Computed values

crystal	system	theory	remark	rhodium-chlorine distance in the activated complex (bond being broken) [angstrom]	imaginary frequency of the transition state (magnitude, rigid slab) [cm-1]	net adsorbate charge at the transition state from Bader analysis [e]	ZPE difference between transition state and initial state [eV]
the reaction RhCl(CO)2* → Rh(CO)2* + Cl* on Rh(111) precovered with 11.9 Al per nm²	1.01 nm² cell	rev-vdW-DF2	the search may have missed a lower arrangement of the layer	2.97	40	-2.16	-0.01